* Co, (001) thin film, thickness of about 10 Å, with substitution of the outermost Co by Ir: PBEsol (remark: doubtful) density of states N(E) averaged over approximately E_F ± 0.2 eV 1.367 states/eV per atom, spin polarisation near the Fermi level -38.07 %, maximum local spin moment 1.730 Bohr magnetons